First-principles data

HCl adsorbed on bare TiC(100) (coverage 0.82 per nm², reacted: split into Cl (on Ti) and H (on C), 1 Cl-H bond opened) was studied in r2SCAN+rVV10, where its adsorbate Bader charge (all original atoms) equals -0.73 e and its Δφ upon adsorption equals -0.29 eV.
Within r2SCAN+rVV10, adsorption structure of HF on bare, non-hydroxylated β-Ga2O3(010) (coverage 0.73 per nm², reacted: split into F (on Ga) and H (on O), 1 F-H bond opened) (remark: the surface is metastable, as it has a lower form) is found to have an adsorbate Bader charge (all original atoms) of -0.15 e and an adsorbate-induced shift of the vacuum level of -0.27 eV.
XeF2 adsorbed on bare θ-TaN(0001), ending in Ta (coverage 1.12 per nm², reacted: split into Xe (on Ta) and 2 × F (on Ta), 2 Xe-F bonds opened) was studied in r2SCAN+rVV10 (remark: the surface is metastable, as it has a lower form), where its adsorbate Bader charge (all original atoms) equals -1.56 e and its Δφ upon adsorption equals -0.65 eV.